formula & symmetry & system & functional & remark & result & experiment \\
\hline
Co3AgPd2Sb6 & R-3 & - & DFT (PBEsol) & - & electronic DOS in a window of about ±0.4 eV centered on the Fermi energy 0.621 states/eV per atom & - \\
rhombohedral Zr₅N₄ & #166 & - & DFT (PBEsol) & - & electronic DOS in a window of about ±0.2 eV centered on the Fermi energy 0.512 states/eV per atom & - \\
SnS2 & R-3m & at 2 GPa & r²SCAN+D3(BJ) & - & lattice constant a 3.633 Å; c 51.27 Å; density ρ 4.663 g/cc; average nearest-neighbour interatomic distance 2.556 Å & SnS2 (berndtite, P-3m1) at ambient pressure: density 4.5 g/cm³ (synthetic); SnS2 (rhombohedral R-3m) at ambient pressure: a = 3.64, c = 53 Å \\
tetragonal Au₃Cu & #139 & - & vdW-DF & - & electronic DOS in a window of about ±0.2 eV centered on the Fermi energy 0.290 states/eV per atom; mean magnitude of the group velocity on the Fermi surface 11.70 10⁵ m/s; C11 116.2 GPa; C12 118.2 GPa; C13 106.1 GPa; C33 130.6 GPa & - \\
orthorhombic KAgO₂ & #47 & -3% biaxial strain in the (001) plane, other dimensions held & WC & - & calculated VBM–CBM gap 0.83 eV & - \\
tetragonal CaZrPb₂O₆ & #99 & - & DFT (r2SCAN) & - & conduction-band effective mass 0.29 m_e & - \\
tetragonal In₈O₈Te₃S & #123 & on the lattice of Bi8O8Te3S & DFT (PBEsol) & - & electronic DOS in a window of about ±0.4 eV centered on the Fermi energy 0.275 states/eV per atom & - \\
rhombohedral BaCdSeTe & #160 & - & TASK & - & orientationally averaged effective hole mass (harmonic average) 0.591 m_e & - \\
rhombohedral Ni₂Te₃ & #148 & - & DFT (PBEsol) & - & heat of formation -0.25 eV atom⁻¹ & - \\
tetragonal ordered Ba₀.₅Sr₀.₅LiSF & #99 & - & DFT (r2SCAN) & - & conduction-band effective mass 0.59 m_e & - \\
cubic YWF₆ & #225 & +1% biaxial strain in the (001) plane & DFT (LDA) & - & electronic DOS in a window of about ±0.2 eV centered on the Fermi energy 1.646 states/eV per atom & - \\
Rb2UF6 & P-62m & - & DFT (PBEsol) & - & arithmetic mean of the Voigt and Reuss shear moduli 20.33 GPa; Hill Young's modulus E_H 53.34 GPa; C11 72.66 GPa; C12 36.46 GPa; C13 22.81 GPa; C33 121.0 GPa & - \\
rhombohedral TiIn₂AlO₆ & #146 & - & MACE-MPA-0 (machine-learned potential) & - & V/N 11.2 Å^3/atom & - \\
TiGa2 & Cmmm & - & LAK & - & electronic DOS in a window of about ±0.2 eV centered on the Fermi energy 0.373 states/eV per atom & - \\
trigonal ZrVI₆ & #162 & - & rev-vdW-DF2 & - & V/N 36.7 Å^3/atom & - \\
tetragonal Ba₂GaNbO₆ & #123 & -2.4% uniaxial strain along [100] & DFT (r2SCAN) & doubtful & conduction-band effective mass 0.45 m_e & - \\